* RhTe2 in Pnnm, (100) surface, 13.5 Å film: revPBE (remark: doubtful) density of states within about 0.2 eV of the Fermi level 0.792 states/eV per atom
* NaCl-type scandium monoselenide: DFT (r2SCAN) density of states within about 0.2 eV of the Fermi level 0.566 states/eV per atom, mean Fermi velocity 6.978 10⁵ m/s
* BeZrB (11-20) surface in P-6m2, 5.1 Å thick layer: DFT (r2SCAN) density of states within about 0.2 eV of the Fermi level 0.403 states/eV per atom
* ScPdZnAl (110) surface in F-43m, 6.8 Å thick layer: DFT (PBE) density of states within about 0.2 eV of the Fermi level 0.642 states/eV per atom
* RuCo6 in C2/m: DFT (PBEsol) density of states within about 0.2 eV of the Fermi level 1.461 states/eV per atom, spin polarisation near the Fermi level -25.89 %, largest spin moment on one atom 1.554 μB
* CoB in Pnma, (001) surface, 5.9 Å film: DFT (PBE) density of states within about 0.2 eV of the Fermi level 0.901 states/eV per atom
* Ti2NbN3 in I4/mmm: rVV10 density of states within about 0.2 eV of the Fermi level 0.449 states/eV per atom
* L12 PdCu3 (111) surface in Pm-3m, 8.6 Å thick layer: DFT-LDA density of states within about 0.2 eV of the Fermi level 0.312 states/eV per atom
* CaPd2As2 in I4/mmm: DFT (PBEsol) density of states within about 0.2 eV of the Fermi level 0.371 states/eV per atom
* CoCuAl (110) surface in I4mm, 6.0 Å thick layer: DFT (r2SCAN) density of states within about 0.2 eV of the Fermi level 0.499 states/eV per atom, spin polarisation near the Fermi level -33.04 %, largest spin moment on one atom 1.461 μB
* orthorhombic cobalt ditelluride (001) surface in Pnnm, 3.9 Å thick layer: DFT (PBE) (remark: doubtful) density of states within about 0.2 eV of the Fermi level 0.938 states/eV per atom, largest spin moment on one atom 0.000 μB
* VW in Cmmm, (010) surface, 8.8 Å film: DFT (PBEsol) density of states within about 0.2 eV of the Fermi level 0.898 states/eV per atom
* nickel disilicide (110) surface in Fm-3m, 3.8 Å thick layer: DFT (PBE) (remark: doubtful) density of states within about 0.2 eV of the Fermi level 0.298 states/eV per atom
* AlVSe2Te2 in Pm, freestanding sheet, number of layers: 1: PBE+D3(BJ) density of states within about 0.2 eV of the Fermi level 0.472 states/eV per atom, largest spin moment on one atom 0.963 μB
* Ta2WMo2 (100) surface in C2/m, 13.0 Å thick layer: AM05 density of states within about 0.2 eV of the Fermi level 0.683 states/eV per atom
* IrCuAl4 in I422: vdW-DF-cx density of states within about 0.2 eV of the Fermi level 0.383 states/eV per atom
* Ni2PAs (11-20) surface in P-6m2, 5.2 Å thick layer: DFT (PBEsol) density of states within about 0.2 eV of the Fermi level 0.414 states/eV per atom
* ReSTe in R3m, freestanding sheet, number of layers: 1: LDA (VWN) density of states within about 0.2 eV of the Fermi level 0.738 states/eV per atom
* PdNiInSb (100) surface in Pmn2_1, 7.3 Å thick layer: DFT-LDA density of states within about 0.2 eV of the Fermi level 0.442 states/eV per atom
* Re2AlB2 in Cmmm: DFT-LDA density of states within about 0.2 eV of the Fermi level 0.308 states/eV per atom
* Zr2NbCN2 in Imm2, (010) surface, 9.1 Å film: optB88-vdW density of states within about 0.2 eV of the Fermi level 0.355 states/eV per atom
* TaWMo2 in Cmm2, (010) surface, 4.6 Å film: DFT (r2SCAN) density of states within about 0.2 eV of the Fermi level 0.981 states/eV per atom
* TiMo3CN in Imm2: DFT (PBEsol) density of states within about 0.2 eV of the Fermi level 0.477 states/eV per atom
* HfSnSe2Te2 in P2/m, freestanding sheet, number of layers: 1: rVV10 (remark: doubtful: the k-mesh, or the interpolation on it, may be too coarse) density of states within about 0.2 eV of the Fermi level 0.305 states/eV per atom